Computed values

Within LAK, NaCuVO4 in Cmcm is found to have a largest spin moment on one atom of 0.727 μB. Ag1 Cs1 O1 in I4/mmm, #139 was studied in r2SCAN, where its calculated smallest direct gap equals 1.825 eV. Within PBE, Co1 Fe1 N2 in P-4m2, #115 (+1.6% biaxial strain in the (001) plane) is found to have a volume of 9.6 Å³ per atom. Within PET-OMAD-S (machine-learned potential), Lu1 Mg8 Rb2 Sb8 Y1 in C2/m, #12 (+1% biaxial strain in the (001) plane) is found to have an energy relative to the unstrained cell of 1.332 meV/atom and a mean in-plane stress, positive in tension of 0.712 GPa. Within PBE, ordered Hf0.5Zr0.5O2 in P-4m2, #115 (on the lattice of HfGeO4) (remark: without LO-TO splitting) is found to have a top optical phonon of 723 cm⁻¹. As1 Cd2 I1 in R3m, #160 (on the lattice of Cd2AsBr) was studied in PBE+D3(BJ), where its mean distance to the nearest neighbour equals 2.656 Å and its mean distance from the I site to its 4 nearest neighbours equals 3.038 Å. Ag4 Cr1 Fe3 O8 in C2/m, #12 was studied in PBE+U, where its lattice constant a equals 12.84 Å, its lattice constant b equals 6.028 Å, its lattice constant c equals 5.318 Å and its β of the conventional cell equals 110.8 °. Ba2FeNbO6 in P4/mmm (+3% biaxial strain in the (001) plane) was studied in PBEsol (remark: not the ground state), where its volume equals 13.5 Å³ per atom.